crystal & system & theory & remark & bond length between adsorbate Cl and surface O [Å] & height z (z = 0 at the top heavy atom of the adsorbate-free surface) [Å] \\
\hline
bare m-ZrO$_2$($\bar{1}$11) surface & Cl atom (bonded to O of the surface) of reacted Cl2 (split into Cl (on O) and Cl (on Zr)), coverage 0.75 × 10¹⁴ cm⁻² & r²SCAN+rVV10 & other products may be lower & 1.68 & 1.5 \\